[BEEF-vdW] TiCoGa₅ (P4/mmm, No. 123): V/N = 16 Å³/atom